{"formula": "Mo2S3Se", "sg": "#31", "xc": "MACE-MPA-0+D3(BJ) (machine-learned potential)", "enthalpy of formation [eV atom⁻¹]": -0.91}